HSE06 (relaxed in HSE06) gives one F atom replacing one O atom in amorphous In-Ga-Zn oxide (In:Ga:Zn atomic ratio 1:1:4) (at an O site originally bonded to Zn at 1.99 Å, Zn at 2.03 Å, Zn at 2.04 Å, Zn at 2.09 Å) (remark: a learned potential made the glass; not checked against measurements; one site in one model) an O vacancy filling energy relative to ½F2 (q = 0 empty, q = +1 filled, EF at the CBM, negative if exothermic) of -4.65 eV and an O vacancy filling energy relative to ½F2 (q = +2 empty, q = +1 filled, EF at the CBM, negative if exothermic) of -4.98 eV. r2SCAN predicts that B-substituted wurtzite AlN (25% cation-site substitution) (stress-free, one quasi-random Al36B12N48 cell, lowest unconstrained path found for polarization reversal in 48 formula units) (remark: not checked against measurements) has a ΔEsw (switching barrier) of 59.4 meV per formula unit. optB88-vdW//rev-vdW-DF2 gives W(110) with an adlayer of Zn atoms (1.14 nm² cell) (remark: not checked against measurements) an average E_ads at 0.9 adsorbates/nm², negative for exothermic adsorption of -1.45 eV, an average E_ads at 14.1 adsorbates/nm², negative for exothermic adsorption of -1.78 eV, an average E_ads at 17.6 adsorbates/nm², negative for exothermic adsorption of -1.55 eV and an average E_ads at 18.4 adsorbates/nm², negative for exothermic adsorption of -1.52 eV. r2SCAN+rVV10 predicts that the reaction N-H* + MoO2Cl2 → N-MoO2Cl* + HCl on AlN(0001), with NH2 on three in four of the top Al atoms and NH3 on the rest (1.00 nm² cell) (remark: not checked against measurements; other bonds change too; the adsorbed by-product has given its proton to another atom; the polar slab has an unscreened field) has a reaction energy from the separated reactants to the adsorbed products of -1.18 eV and a product desorption energy of 0.94 eV. rev-vdW-DF2 predicts that a complex of W-site vanadium and a neighboring hydrogen adatom in freestanding single-layer 2H-WSe2 (remark: the same atoms are lower as another defect; not checked against measurements) has a binding energy (neutral defects, positive = bound) of 1.35 eV. rev-vdW-DF2 gives the elementary step CHCCHC* + * → CCHCC* + H* on Co(0001) a dTS(C-H), breaking bond of 1.69 Å, a modulus of the imaginary harmonic frequency of the transition structure on a rigid slab of 843 cm⁻¹, a Bader charge on the adsorbate in the transition state (net) of -1.20 e and a ZPE correction to Ea,fwd of -0.15 eV. r2SCAN-D4//ωB97X-D3(BJ) predicts that electron-impact ion-pair formation from gas-phase CF3CH2CH3 giving CF3CH2CH2⁺ and H⁻ (parent molecule: 1,1,1-trifluoropropane) (remark: not checked against measurements) has a thermodynamic threshold (T = 0 K) of 12.36 eV. ωB97X-D3(BJ) predicts that gaseous Sn(vinyl)4 (name: tetravinyltin) has a Hirshfeld charge on Sn of 0.51 e and a Hirshfeld charge on each vinyl ligand of -0.13 e. HISS gives V_O with 2 added H near the a-Al2O3/a-InGaZnO4 interface (2.0 Å into the amorphous Al2O3 from interface 2) (remark: one site in one model; a lower structure may be missing; not checked against measurements) a binding energy of 2 H relative to free atoms (positive = bound), in charge state +2 before and after of 4.83 eV and a total binding energy with respect to 2 isolated H atoms (positive = stable), Fermi level at the a-InGaZnO4 conduction band edge of 4.83 eV. r2SCAN+rVV10 gives the band of the O-H stretch of weakly hydrogen-bonded OH bonded to Si (one mode per cell) at the reacting site before the step O-H* + SiH2I2 → O-SiH2I* + HI on OH-terminated α-cristobalite SiO2(101) with 4.9 single Si-OH groups per nm² (1.6 nm² cell) (remark: not checked against measurements) an out-of-plane IR intensity per cell of 18 km/mol. optB88-vdW//r2SCAN+rVV10 gives the reaction Ru(tmm)(CO)3 → C7H5O3Ru* + H* (by C-H scission; Ru(tmm)(CO)3 = tricarbonyl(trimethylenemethane)ruthenium) on clean Mo(110) surface (1.12 nm² cell) (remark: not checked against measurements) a reaction energy from the separated reactants to the adsorbed products of -5.11 eV. PBEsol + Kubo-Greenwood gives a random distribution of Re on the Al sublattice of Al6Re (Cmcm, orthorhombic) (6.1 per 100 lattice sites, or 7% of the Al sites, atoms at rest, averaged over directions) (remark: not checked against measurements; the perfect host distorts too; many defects may have changed form on relaxing) a residual resistivity ρ0 of 257 μΩ-cm and a residual resistivity per unit defect concentration of 42 μΩ cm per % of sites. r2SCAN+rVV10//rev-vdW-DF2 predicts that the reaction CH2C(O)CHN(CH2)CH2O* → CH2N(CH2)CHC(CH2)O* + O* on Cu(111) (remark: the same calculation in rev-vdW-DF2 missed its lab check) has an energy barrier for the surface reaction from the adsorbed initial state of 0.67 eV. transition-state theory on HSE06-D3(BJ)//r2SCAN+rVV10 with a CCSD(T) cluster correction predicts that the etch step (*Ge)(*GeH)2GeH + H2O(g) → (*Ge)(*GeH)2Ge(OH) + H2(g) (H2O replacing H) on H/Ge(110) at a coverage of one H on every top-layer Ge atom (1.36 nm² cell) (remark: r2SCAN+rVV10 missed its lab check on barriers) has a log10 of the reaction rate per free site in s⁻¹ from the gas phase at 1 Torr and 25 °C of -30.2, a log10 of the reaction rate per free site in s⁻¹ from the gas phase at 1 Torr and 250 °C of -16.1, a log10 of the reaction rate per free site in s⁻¹ from the gas phase at 1 Torr and 600 °C of -8.5 and a log₁₀[k(25 °C)/s⁻¹] for reaction from the adsorbed complex of -23.5. r2SCAN predicts that an O atom (bonded to 2 Ga and 1 Zn; 3.91 Å from the defect) at an O vacancy holding two H (charge +2; as one H on metal and a hydroxyl; the missing O was bonded to 2 In and 1 Ga; nearest metals Ga at 1.8 Å, In at 2.1 Å, In at 3.0 Å, Ga at 3.7 Å and Ga at 3.7 Å) in InGaZnO4 with an amorphous structure (remark: such values missed their lab check; a learned potential made the glass) has a ¹⁷O QCC (C_Q) of 5.45 MHz and an asymmetry ηQ of the quadrupole coupling tensor of 0.79. r2SCAN gives brittle cleavage parallel to the (100) crystallographic plane of PtAl2 (Fm-3m, cubic) (fluorite-type structure, cut between atomic planes 1.47 Å apart, with Pt outermost on one side and Al on the other) a traction at a rigid opening displacement of 1.05 Å of 20.6 GPa, a traction at a rigid opening displacement of 1.4 Å of 15.9 GPa, a traction at a rigid opening displacement of 1.9 Å of 9.57 GPa, a traction at a rigid opening displacement of 2.6 Å of 4.13 GPa and a traction at a rigid opening displacement of 3.6 Å of 1.07 GPa. r2SCAN gives an O self-interstitial (O_i) in tetragonal rutile SnO2 (in its lowest form at each charge) (remark: the supercell may bias an open shell's anisotropy; not checked against measurements) a rate of change of the formation energy with equibiaxial tensile strain in (001), charge +1, Fermi level at the top of the valence band of -111 meV/%, a strain derivative of the defect formation energy for uniaxial stress along [100] (tensile strain positive), charge state +1, EF at the VBM, minimum over defect orientations of -24 meV/% and a strain coefficient of the formation energy (tension positive) for uniaxial loading along [100] with free lateral relaxation, most positive over orientations, charge +1, Fermi level at EV of -20 meV/%. RPBE on rescaled rev-vdW-DF2 geometries gives substitutional Sn on one Si site 1.9 Å below the Si-terminated PtSi(011) surface (axes b < a < c) (remark: the same calculation in rev-vdW-DF2 missed its lab check on pure metals; metastable, as the impurity lies lower away from the site) a substitution energy E_sub (Sn from solid α-Sn, Si to solid Si) of 0.99 eV and an impurity segregation energy, E(this site) − E(same site type 5.1 Å deep) of 0.00 eV. transition-state theory on optB88-vdW//r2SCAN+rVV10 gives bis(ethylcyclopentadienyl)ruthenium adsorbed on Co native oxide surface model: wurtzite CoO(0001), 5.7 OH/nm², all bridging (1.40 nm² cell) (remark: not checked against measurements; this method nearly closes the oxide's gap) an Arrhenius activation energy of molecular desorption at 250 °C of 1.01 eV, a log10(k_des/s⁻¹) for molecular desorption at 150 °C of 5.4, a log10(k_des/s⁻¹) for molecular desorption at 250 °C of 7.8, a log10(k_des/s⁻¹) for molecular desorption at 350 °C of 9.3 and a log10(k_des/s⁻¹) for molecular desorption at 450 °C of 10.4. r2SCAN-D4//PBE0-D3(BJ) predicts that the gas-phase reaction BH3(PH3) → BH3 + PH3 (remark: this method missed its lab check) has an enthalpy of bond dissociation at 298 K of 116.3 kJ/mol. r2SCAN with semicore states gives an O atom (bonded to 4 In at 2.13 to 2.20 Å) in amorphous In2O3 (defect-free, quenched sample 2) (remark: such values missed their lab check; a learned potential made the glass) a ¹⁷O QCC (C_Q) of -1.90 MHz. LAK + Boltzmann transport with a constant relaxation time gives YOsB4 (Pbam, orthorhombic) (r2SCAN structure, axes c < a < b) (remark: the same calculation in r2SCAN missed its lab check on Hall coefficients for a constant mean free path) a weak-field ordinary Hall coefficient at 295 K with the magnetic field along the a axis of -4.70 ×10⁻¹⁰ m³/C, an initial slope dρ_H/dB of the ordinary Hall resistivity for B ∥ b at 295 K (negative if electron-like) of -6.07 ×10⁻¹⁰ m³/C, an initial slope dρ_H/dB of the ordinary Hall resistivity at 295 K for B ∥ c (negative if electron-like) of -11.7 ×10⁻¹⁰ m³/C and an ordinary Hall coefficient R0 in the weak-field limit at 295 K, averaged over directions (negative for electron-like carriers) of -7.50 ×10⁻¹⁰ m³/C. rev-vdW-DF2 predicts that cyclo[C(CH2CH3)(SiH)CHCHCHCH] adsorbed on Si-terminated CoSi2(111) has a total net Bader charge summed over the adsorbate atoms of 0.21 e, a ΔWF on adsorption, 1.12 nm² per adsorbate of -0.83 eV and a wavenumber of the stiffest harmonic adsorbate mode of 3135 cm⁻¹. LAK + Landauer transport gives P substituting for Al at the Σ5 (210)[001] symmetric tilt grain boundary in L12 Al3Sc (0.89 solute atoms per nm²) (remark: the same calculation in r2SCAN missed its lab check on pure metals' clean boundaries; may not be converged) a solute-induced increase in specific grain boundary resistance of 0.16 fΩ m², an area-normalized resistance of 1.73 fΩ m², a mean electron reflection probability of 49.8 % and a conductance per area from the Landauer formula of 0.2885 ×10¹⁵ S/m². RPBE gives YNi4Si (Cmmm) (with the a axis shorter than b) (remark: not checked against measurements) a SF, summed over both spins of 26.4 Å⁻², a Fermi velocity averaged over the Fermi surface of 4.14 ×10⁵ m/s and a DOS at EF of 0.633 states/(eV atom). transition-state theory on optB88-vdW//r2SCAN+rVV10 gives MoCl5 adsorbed on a full inhibitor layer of trimethoxy(propyl)silane (bound by Si(nPr)(OMe)3 → SiC6H15O3* + ½ H2; 1.8 per nm²), less one molecule per cell, on clean Pt(111) surface (1.67 nm² cell) (remark: not checked against measurements; its electronic state is in doubt; with estimated vibrations) an Arrhenius activation energy of molecular desorption at 400 °C of 2.94 eV, a log10(k_des/s⁻¹) for molecular desorption at 250 °C of -10.2, a log10(k_des/s⁻¹) for molecular desorption at 400 °C of -3.8 and a log10(k_des/s⁻¹) for molecular desorption at 550 °C of 0.2. CCSD(T)//ωB97X-D3(BJ) gives gaseous W(CO)2(NO) (name: dicarbonyl(nitrosyl)tungsten) (remark: not checked against measurements; a ground state's spin is unsure) an adiabatic electron affinity of 1.96 eV. HSE06 ΔSCF on r2SCAN geometries gives an O atom (neighbours Zn at 1.90 Å (which has 4 O), Zn at 1.92 Å (4 O), Zn at 1.93 Å (4 O), In at 2.25 Å (5 O); 2.66 Å from the defect) at interstitial H (charge -1; as H on metal; nearest metals In at 1.8 Å, Ga at 2.2 Å, Zn at 2.3 Å, In at 3.1 Å and In at 3.3 Å) in amorphous indium gallium zinc oxide with an atomic ratio of In:Ga:Zn = 3:1:2 (remark: not checked against measurements; a learned potential made the glass; usually not the lowest form at this charge; without the cell's charged background, about 0.2 eV higher per unit of positive charge) an O 1s BE shift vs. mean O BE of the defect-free film of -0.32 eV. binary-encounter-Bethe (BEB) theory on Hartree-Fock orbitals with an ωB97M-V threshold gives gaseous HfHF2 (name: difluorohydridohafnium) (remark: not checked against measurements; Hartree-Fock's electronic state may differ from DFT's) an electron-impact total ionization cross section (TICS) at 10 eV of 0.240 Å², an electron-impact total ionization cross section (TICS) at 12 eV of 0.484 Å², an electron-impact total ionization cross section (TICS) at 15 eV of 1.11 Å², an electron-impact total ionization cross section (TICS) at 20 eV of 2.20 Å², an electron-impact total ionization cross section (TICS) at 30 eV of 4.06 Å² and an electron-impact total ionization cross section (TICS) at 50 eV of 5.61 Å². ωB97M-V/C-PCM//B3LYP-D4 predicts that the Al-O bond-breaking step in wet etching of Al2O3 (modeled by the AlF2(H2O)-OAl(OH)2(H2O) cluster) by liquid water (3 further explicit waters, in pure water, hydrolysis) (remark: this method missed its lab check; includes the metal's uptake of water; the metal may hold too few waters; forms with a further bridge, which can be much lower, were left out) has a Gibbs free energy of association of the separated reactants into the reactant complex at 25 °C of -57.1 kJ/mol, a Gibbs free energy of activation for Al–O bond cleavage at 25 °C relative to the separated reactants of -0.1 kJ/mol and a G_rel of the product complex (25 °C, reference: infinitely separated reactants) of -16.7 kJ/mol. ωB97X-D3(BJ) gives gaseous Cu(acac)(PF3) (name: (acetylacetonato)(trifluorophosphine)copper) a zero-point energy EZP of 3.372 eV. rev-vdW-DF2 on r2SCAN+rVV10 geometries gives the reaction Si-Si + H2O → Si-OH + H-Si of one molecule with one Si-Si bond in glassy SiO_x at x = 1.75 (Si40O70 structural model) (at one 2.29 Å bond picked for a low transition state and as typical, with the attacked Si bonded to 3 O and 1 Si, and the leaving Si to 3 O and 1 Si at angles of 100°, 109° and 120° to the bond) (remark: not checked against measurements; the glass is a bond-switching model) an initial-state energy (molecule next to the bond) referenced to the free gas and the bare glass of 0.36 eV.